Simulation summary

Q: What does optPBE-vdW give for GaCl2I (C2/m, no. 12)?
A: The lowest optical phonon frequency at Γ (imaginary shown as negative) is 26.24 cm-1.

Q: What does GGA-PBEsol give for BaAu2B2 (I4/mmm, no. 139)?
A: The lowest optical phonon frequency at Γ (imaginary shown as negative) is 48.66 cm-1.